Simulation summary

According to r2SCAN+rVV10, a-Si13Sb32Te55 (at.%) (remark: a learned potential made the glass) has a harmonic cV at 500 K of 0.218 J g⁻¹ K⁻¹ and a harmonic cV at 600 K of 0.219 J g⁻¹ K⁻¹.

According to r2SCAN+rVV10, amorphous Sb20Ag15Ge15Se50 (remark: a learned potential made the glass; this method failed its lab check; its conductivities tend to be low) has a harmonic (Allen-Feldman) thermal conductivity at 100 K of 0.164 W m-1 K-1, a harmonic (Allen-Feldman) thermal conductivity at 150 K of 0.174 W m-1 K-1, a harmonic (Allen-Feldman) thermal conductivity at 200 K of 0.178 W m-1 K-1, a harmonic (Allen-Feldman) thermal conductivity at 250 K of 0.180 W m-1 K-1, a harmonic (Allen-Feldman) thermal conductivity at 400 K of 0.183 W m-1 K-1 and a harmonic (Allen-Feldman) thermal conductivity at 500 K of 0.183 W m-1 K-1.